crystal & functional & remark & adatom hop rate per path along the second-easiest diffusion direction at 25 °C [s⁻¹] & adatom hop rate per path along the second-easiest diffusion direction at 100 °C [s⁻¹] & adatom hop rate per path along the second-easiest diffusion direction at 250 °C [s⁻¹] & adatom hop rate per path along the second-easiest diffusion direction at 400 °C [s⁻¹] \\
\hline
a single Ge adatom on Cu(110) & transition-state theory on RPBE with r2SCAN+rVV10's prefactor & the same calculation in r2SCAN+rVV10 missed its lab check on barriers & 2.6e-08 & 0.00028 & 11 & 3700 \\
Co adatom on pseudomorphic 2 ML Mo/Ru(0001) & transition-state theory on r2SCAN+rVV10 & not checked against measurements; functionals disagree on its spin; the added element's arrangement is assumed & 1.2e+06 & 2.2e+07 & 6e+08 & 3.8e+09 \\
single Al adatom on Si(100)-(2×1), with one OH and one H on each dimer, and every OH on the same side of the row & transition-state theory on rev-vdW-DF2 with r2SCAN+rVV10's prefactor & the same calculation in r2SCAN+rVV10 missed its lab check on barriers; the adatom is only metastable, as it can react with the surface & 0.39 & 190 & 240000 & 1.2e+07 \\
lone H ad-atom directly on RuAl(110), with no layer in between & transition-state theory on RPBE with rev-vdW-DF2's prefactor & the same calculation in r2SCAN+rVV10 missed its lab check on barriers & 150 & 24000 & 7.9e+06 & 2e+08 \\